DFT results

## m-HfO2, substitutional N on the O site, O site in a shell of 3 Hf, mean radius 2.08 Å, charge states 0 and -1 with net moments of 1 μB and 0 μB respectively, the -1 state being metastable
DD-r²SCAN results
remark: one charge is never the lowest (negative U); the host also self-traps holes; from an extrapolated curve; such barriers missed their lab check, and real ones can be far lower
classical thermal barrier for hole capture from the 1D configuration-coordinate model, starting charge state -1: 0.50 eV